First-principles data

SiCl4 adsorbed on Si-terminated MnP-type RhSi(011) (axes b < a < c) precovered with 3.8 CH2CHCH2 per nm², 1.58 nm² of surface per periodic cell by rev-vdW-DF2 (remark: the layer rearranges into a lower form than its reference) → longest Cl-Si bond length within the adsorbate 2.04 Å
adsorbed SiHCl3 on tetragonal WSi2(112) (Si termination, 12.9 O/nm² preadsorbed), 1.24 nm² of surface per periodic cell by rev-vdW-DF2 (remark: the surface itself rearranges; may include a further rebuilding of the surface) → longest Cl-Si bond length within the adsorbate 2.07 Å, Si-H bond length within the adsorbate 1.47 Å